Simulation summary

Q: What does r²SCAN+rVV10 + harmonic transition-state theory on rescaled rev-vdW-DF2 geometries and vibrations give for hydrogen outdiffusion at the palladium (111) surface (H adlayer of 15.1 atoms nm⁻² (9 per cell), least tightly bound atom moving from its most stable site in the top 2.15 Å back to the most stable site on the surface, others staying on the surface, no tunneling) (remark: not checked against measurements)?
A: The log10 of the rate constant in s⁻¹ (200 °C) is 10.5, the log10 of the rate constant in s⁻¹ (300 °C) is 10.8 and the log10 of the rate constant in s⁻¹ (400 °C) is 11.0.

Task: estimate the r²SCAN+rVV10 result for the etch step (*O)3SiF + HF(g) + H2O(g) → (*O)2SiF2 + *OH + H2O(g) (HF breaking the Si-O back bond, with H2O as the proton's relay; biaxially strained by -4%) on α-cristobalite SiO2(101) with 4.9 single silanols per nm² (1.50 nm² cell).
Answer: change in the cell's outward dipole (after the step, with any gaseous product gone, from the surface before the step) -0.12 e Å

Task: estimate the HSE06 result for F_O in amorphous In-Zn oxide (In:Zn = 2:1) (O site, first-shell In at 2.05, 2.10, 2.20 and 2.34 Å in the undefected cell) (remark: a learned potential made the glass; not checked against measurements; one site in one model).
Answer: Fermi level, counted upwards from the conduction band minimum, at which the ion takes two electrons and parts into a neutral O vacancy and a distant ion (charge +1) 0.87 eV

Q: What does r²SCAN give for Br-doped wurtzite CdSe (P6₃mc) with Br on 2.78% of the Se sites (4.9×10²⁰ cm⁻³) (non-SOC calculation, ordered array of charge-neutral dopants, undoped r2SCAN+rVV10 cell parameters) (remark: not checked against measurements)?
A: The number of free electrons per dopant is 1.

Task: estimate the RPBE//r²SCAN+rVV10 result for the reaction Zr* + 4 F* + 3 Si(CH3)3(OCH3)(g) → Zr vacancy + ZrF(OCH3)3(g) + 3 SiF(CH3)3(g) at a top Zr atom (originally bonded to 6 F; already out on the surface, 6.4 Å from its lattice site) on fluorinated monoclinic ZrO2(-111), with 18.0 F per nm² (in a rebuilt form of the surface, 1.33 nm² cell) (remark: r2SCAN+rVV10 missed its lab check on which materials etch; the surface has many rebuilt forms, and lower ones may exist; the surface is metastable, as it has a lower form).
Answer: overall reaction energy per atom removed 0.55 eV

Task: estimate the ωB97X-D3(BJ) result for gaseous RhH(C2H4)2(acac)F (acac: acetylacetonate).
Answer: dipole moment 4.37 D

Q: What does RPBE//r²SCAN+rVV10 give for the reaction N(surface) + H2O(g) + 1/2 H2(g) → O(surface) + NH3(g) on initially bare (100) surface of ZrN after N→O exchange of 2.4 per nm² (lateral cell area of 0.84 nm²) (remark: not checked against measurements)?
A: The mean reaction energy (from zero up to this coverage) is -0.27 eV and the mean reaction energy (from 1.2 per nm² up to this coverage) is -0.21 eV.

Q: What does r²SCAN+rVV10 on rev-vdW-DF2 geometries give for an ordered monolayer of the amine C10H6F17N (R-NH2 → RNH2*, R = 1H,1H,2H,2H-perfluorodecyl) on bare Cu2O(111) (remark: not checked against measurements; a non-stoichiometric surface may be more stable; a small difference, which magnifies errors; at one density or more, includes a rearrangement of the surface; at one density or more, the reference surface relaxed to a lower form)?
A: The reaction energy per added molecule (on going from 1.61 to 2.15 per nm², negative if favourable) is -1.9 eV.

Task: estimate the optB88-vdW on rev-vdW-DF2 geometries result for an ordered monolayer of the thiol C11H24OS (R-SH → RS* + ½ H2, R = 11-hydroxyundecyl) on (111) face of bare rhodium (grafting density 4.02 molecules/nm², 1 per simulation cell) (remark: not checked against measurements; noisy by about 0.05 eV).
Answer: work function of the uncoated surface 5.46 eV

Q: What does a collision-limit estimate on ωB97M(2)//PBE0-D3(BJ) give for the gas-phase reaction Ti(OH)(OMe)3 → Ti(OMe)3 + OH (remark: not checked against measurements)?
A: The log10 of an upper bound on the high-pressure rate constant in s⁻¹ (200 °C) is -30.3, the log10 of an upper bound on the high-pressure rate constant in s⁻¹ (300 °C) is -21.8 and the log10 of an upper bound on the high-pressure rate constant in s⁻¹ (400 °C) is -15.9.

Q: What does r²SCAN+rVV10 + SOC give for Ti on the W sublattice in 2D Janus WSSe (2H, free-standing monolayer) (remark: such values missed their lab check)?
A: The transition level above valence band (0/-1) is 0.55 eV, the transition level below conduction band (0/-1) is 1.03 eV, the transition level relative to the vacuum level (0/-1) is -4.88 eV, the transition level above valence band (-1/-2) is 1.47 eV, the transition level below conduction band (-1/-2) is 0.11 eV and the transition level relative to the vacuum level (-1/-2) is -3.96 eV.

Task: estimate the RPBE on rescaled r²SCAN geometries result for O bound to the Ta vacancy in Ta2C (ditantalum carbide) [P-3m1, #164] (O in a Ta vacancy surrounded by 5 Ta and 1 C, C host atoms displaced from ideal sites, vacancy creation included, O supplied by H2O decomposition to H2, removed Ta to pure Ta) (remark: not checked against measurements).
Answer: solution energy (without zero-point energy) 4.37 eV and solution energy (with zero-point energy from r2SCAN) 4.16 eV

Task: estimate the TASK on r²SCAN geometries result for InGaZnO4:Sb (R3m, 25% substitution on the Zn site, [Sb] = 3.1×10²¹ cm⁻³) (crystal with Ga and Zn in separate layers, ordered array of neutral dopants, lattice fixed at undoped r2SCAN, site symmetry 1, no SOC) (remark: not checked against measurements; the host is distorted throughout the cell; another form is close in energy, and other methods may prefer it; its carriers are neither clearly free nor bound; the valence band edge is ill-defined).
Answer: theoretical mean energy of the Sb s level in the gap (above the valence band edge) 0.940 eV, theoretical bottom of the Sb s level in the gap (above the valence band edge) 0.72 eV, theoretical top of the Sb s level in the gap (above the valence band edge) 1.10 eV, filling of the Sb s level in the gap 100 % and share on Sb of the Sb s level in the gap 28 %

Q: What does r²SCAN give for Pt_N in titanium aluminum nitride (Ti2AlN) [P6_3/mmc, #194]?
A: The Bader charge of Pt is -2.75 e, the magnetic moment of Pt is 0 μB, the relaxation volume is 25.4 Å³, the shortest Pt-Ti distance is 2.26 Å and the shortest Pt-Al distance is 2.72 Å.

Q: What does DD-r²SCAN give for Si_Hf in zircon-type hafnium(IV) silicate (μ_tot(q = 0) = 0 μB, μ_tot(q = -1) = 1 μB) (remark: other motions may carry the capture; such barriers missed their lab check, and real ones can be far lower)?
A: The Marcus capture barrier (hole capture at charge -1) is 1.34 eV.

Task: estimate the rev-vdW-DF2 result for ligand release Al(N(CH3)2)Cl* → AlCl* + N(CH3)2* on the Al-terminated D023 ZrAl3(110) slab.
Answer: Al-N distance in the transition state (breaking bond) 3.07 Å, magnitude of the transition state's imaginary frequency (rigid slab) 129 cm-1, net Bader charge on the adsorbate in the transition state -0.97 e and zero-point correction to the forward barrier -0.04 eV

Task: estimate the binary-encounter-Bethe (BEB) theory on G0W0 levels//ωB97X-D3(BJ) result for gaseous SiMe2(iBu) (name: isobutyldimethylsilicon) (remark: not checked against measurements).
Answer: electron-impact ionization rate coefficient (Maxwellian electrons, kT = 2 eV) 8e-16 m³/s, electron-impact ionization rate coefficient (Maxwellian electrons, kT = 3 eV) 5.4e-15 m³/s, electron-impact ionization rate coefficient (Maxwellian electrons, kT = 5 eV) 3.2e-14 m³/s and electron-impact ionization rate coefficient (Maxwellian electrons, kT = 10 eV) 1.6e-13 m³/s

Q: What does PBE0-D3(BJ)//ωB97X-D3(BJ) give for the gas-phase dissociative electron attachment e⁻ + RuH(hfac)(CO)2 → RuH(CO)2⁻ + hfac (hfac: hexafluoroacetylacetonato) (remark: not checked against measurements)?
A: The thermochemical threshold energy at 0 K is 3.05 eV.

Q: What does PBEsol with a finer k-mesh on r²SCAN+rVV10 geometries give for a shorted capacitor of wurtzite Al0.67Sc0.33N (0001) on Mo(110) and under Al(111) (8 cation planes thick, ordered alloy with zigzag chains of the rarer cation, bcc Mo and fcc Al strained to fit the film, abrupt single-domain model, polarized away from the top interface) (remark: the same calculation in HSE06 missed its lab check; an electrode reconstructed)?
A: The electron barrier (interface that the polarization points away from) is 0.78 eV, the electron barrier (interface that the polarization points toward) is 1.20 eV, the hole barrier (interface that the polarization points away from) is 2.14 eV and the hole barrier (interface that the polarization points toward) is 1.72 eV.

Q: What does PBEsol on r²SCAN geometries give for an extra Ge atom in organosilicate glass (SiCOH) with CH2 as a quarter of its bridges (charge 0, mean over cells' lowest sites) (remark: not checked against measurements; the glass is a bond-switching model)?
A: The solution energy (against bulk Ge) is 2.07 eV and the solution energy (against a free Ge atom) is -2.08 eV.

Task: estimate the HSE06 result for Pt_Si in Si2CN4 (silicon carbodiimide nitride) [Aea2, #41] (remark: spin-orbit coupling matters here, and is left out; less sure for a partly filled d or f shell; the carriers may be the host's own; a charge may not be stable; the host's gap may be too narrow).
Answer: transition level above valence band (-2/-3) 4.64 eV, transition level below conduction band (-2/-3) 1.14 eV, transition level above valence band (-3/-4) 5.31 eV and transition level below conduction band (-3/-4) 0.47 eV

Q: What does r²SCAN+rVV10 give for MgCp2 adsorbed on aminated monoclinic HfO2(001), with 3.8 bridging NH2 and 3.8 bridging OH per nm² (molecular adsorption, coverage 0.95 nm⁻²) (remark: partly dissociated, with a bond stretched by over 18%; the surface is metastable, as it has a lower form)?
A: The deformation energy of the surface is 0.38 eV, the deformation energy of the adsorbate is 1.48 eV, the interaction energy of the deformed adsorbate and surface is -2.89 eV and the nonlocal dispersion term of the adsorption energy is -0.72 eV.

Q: What does rev-vdW-DF2 give for gaseous Ga(acac)3 (from a hypothetical P21/c polymorph, 4 formula units per primitive cell, isotypic with the Al analogue)?
A: The lowest harmonic wavenumber is 6 cm-1.

Q: What does DD-r²SCAN give for Co on Mg's site in MgO [Fm-3m] (net spin 3 μB at charge 0 and 2 μB at charge -1) (remark: such barriers missed their lab check, and real ones can be far lower)?
A: The classical capture barrier from the configuration-coordinate curves (electron capture at charge 0) is 0.15 eV and the Marcus capture barrier (electron capture at charge 0) is 0.14 eV.